clean Si(001)-2×1 at an in-plane strain of +1.5%, neutral Te atom on Si's site, surface supercell of 2.44 nm² | r2SCAN+rVV10 | mean Te–host bond distance with Te in the 2nd atomic layer 2.67 Å | average Te–host bond length for Te in the sixth atomic layer 2.65 Å | mean Te–host bond distance at a ninth-layer site 2.66 Å
initially clean hexagonal La2O3(0001) slab in which 5.8 O nm⁻² have each been replaced by 2 Cl, reaction O(surface) + Cl2(g) → 2 Cl(surface) + 1/2 O2(g), cell area 1.20 nm² | HSE06//r2SCAN+rVV10 (remark: not checked against measurements; a rebuilt layer, which a real surface needn't reach) | average reaction energy from zero to this coverage -2.24 eV
Si dangling-bond trap with three C back-bonds near the nitridated SiO2/4H-SiC interface on the polar faces, 0.7 Å into the 4H-SiC from interface 1, the Si face, (0001), of 4H-SiC against nitrided SiO2, total charge 0, reaction: Si-H + NH3 → Si-NH2 + H2 | r2SCAN+rVV10 (remark: one path at one site in one model; an end point may not be fully relaxed; not checked against measurements) | relative energy of the initial configuration (zero: neutral passivated defect alone + gaseous NH3) 0.61 eV | relative energy of the transition structure (zero: neutral passivated defect alone + gaseous NH3) 1.15 eV | final-state energy relative to the isolated neutral passivated site and gas-phase NH3 0.96 eV
m-HfO2, S–Sc complex (S_O–Sc_Hf), charge 0, spin 1/2, on the O site with 3 Hf at a mean 2.08 Å, about C1 symmetry, nucleus: O with 4 Hf at 2.15 to 2.26 Å, 2.84 Å from the atom with the most spin | hybrid DFT (HSE06) (remark: this charge is never the stable one) | oxygen-17 hyperfine interaction tensor eigenvalue closest to zero -9.54 MHz | ¹⁷O HFC principal value A_ii (second largest in magnitude) -9.59 MHz | oxygen-17 hyperfine interaction tensor eigenvalue farthest from zero -30.3 MHz | core contribution to the ¹⁷O Fermi contact term 5.58 MHz
lone scandium atom on a free-standing one-layer 1T-PtS2 membrane with two S vacancies, one in each face and as near each other as possible, at its most stable site | r2SCAN+rVV10 (remark: a lower state that displaces an atom of the sheet isn't counted) | distance from the sheet's mid-plane 1.42 Å | Q_B(Sc) 1.76 e | Hirshfeld atomic spin moment, Sc 0.00 μB | net spin magnetization 1 μB | closest Sc–Pt distance 2.35 Å | closest Sc–S distance 2.49 Å
stack of α-In2Se3-type In2S3 (fourfold side down), α-In2Se3-type In2S3 (fourfold side up) and α-In2Se3-type In2S3 (fourfold side down) (bottom to top) in AbBcA BaCcB CaAbC stacking, anion positions in capital letters, lowest atomic plane first | optB86b-vdW (remark: not checked against measurements; this method probably binds layers somewhat too strongly) | interlayer binding energy per unit area per interface 19.42 meV/Å^2
O-precovered Ru(0001) (0.25 ML, hcp sites, 2×2), surface O atom (bonded to 3 Ru, and to Al of the adsorbate; 0.1 Å above the adsorbate-free surface's top heavy atom) beside intact adsorbed AlMeCl2, adsorption density 0.99 nm⁻² | r2SCAN ΔSCF on r2SCAN+rVV10 geometries (remark: its lab check passed, but had no case like this) | O 1s core-level binding energy (CLBE, Fermi-level reference, aligned to one measured peak) 530.79 eV
orthorhombic (Pca2_1) Hf0.5Zr0.5O2(001) ferroelectric capacitor with Au(111) electrodes at zero bias, 8 cation planes thick, ordered alloy, fcc Au strained to fit the film, abrupt single-domain model, polarization counted from cubic fluorite, polarized from bottom to top, with one O moved from the film's outermost layer into the electrode at the bottom interface, one per 79 Å², neutral cell | r2SCAN+rVV10 (remark: not checked against measurements; an electrode reconstructed) | number of electrons donated by the defect to the bottom electrode's own atoms (Bader analysis) -0.14 | defect-to-top-electrode electron transfer (Bader, electrode atoms only) 0.36 | Bader charge, displaced O atom -0.84 e | distance the moved O sits past the electrode's first metal plane 1.17 Å